Computed values

With hybrid DFT (HSE06), we obtain for Na2HgSiTe4 (space group No. 82) a calculated min. direct gap of 2.14 eV and a calculated energy gap including spin-orbit interaction of 1.95 eV.
With r2SCAN+U, we obtain for a (10-1)-oriented surface of CoO2 (cobalt dioxide) (space group No. 12) an energy of adsorption E_ad of H bound to an anion of -2.60 eV.
Calculations on the (101) surface of Tl2TiO3 (space group Pnma) with RPBE (remark: relaxed again into space group Cmcm, with a volume 11% larger than its try's) yield a RPBE adsorption energy of H of 1.00 eV.
Calculations on Zn(IO3)2 (zinc iodate) (space group No. 4) with hybrid DFT (HSE06) yield a calculated min. direct gap of 4.96 eV, a crystallographic density D_x of 4.98 g/cm3 and an E_compound − E_competing phases of -91 meV atom⁻¹. In experiments on Zn(IO3)2 (phase not stated), the density is 5.063 g/cm³ (278 K).
Calculations on interstitial He in Hf4N3 (space group R3m) with DFT (r2SCAN) yield a He binding energy (one added atom) of -2.71 eV, a relaxation volume of one He interstitial of 4.2 Å3 and a change in total magnetic moment of the cell on adding one He atom of -2.31 μ_B.
With hybrid DFT (HSE06), we obtain for Cd4ZnSe5 (space group I-4m2) a calculated band-gap energy of 1.6 eV.
Calculations on SrHfP2 (space group No. 166) with DFT (r2SCAN) yield a crystallographic density D_x of 6.00 g/cm3, an E_compound − E_competing phases of -55 meV atom⁻¹, an energy of cohesion of 5.16 eV per atom and a density of states at the Fermi energy of 0.09 per eV per atom.
Calculations on cubic double perovskite barium zinc tungstate with r2SCAN+rVV10 yield a modulus of rigidity (G) of 66 GPa and an elastic modulus of 173 GPa.
With DFT (r2SCAN), we obtain for Rb2Pd3S4 (space group No. 70) a crystallographic density D_x of 4.57 g/cm3, an E_compound − E_competing phases of -68 meV atom⁻¹ and an energy of cohesion of 3.71 eV per atom.
Calculations on the Te17Se12 (01-1) surface (space group No. 1) with r2SCAN+rVV10 (remark: may be polar) yield a surface energy γ of 0.2 J/m2.
With the study of a defect (r2SCAN+rVV10, against HSE06's band edges), we obtain for a Bi-for-Se substitution (Bi_{Se}) in HgZn2Se3 (space group No. 9) a ΔH_f of the defect at E_F = E_VBM + E_g/2 in its most favorable growth limit of 2.50 eV and a defect formation energy at mid-gap on the lowest-energy site under the most favorable growth conditions of 2.50 eV.
With DFT (PBEsol), we obtain for Mn6Si2B (space group P-62m) a bulk elastic modulus of 190 GPa.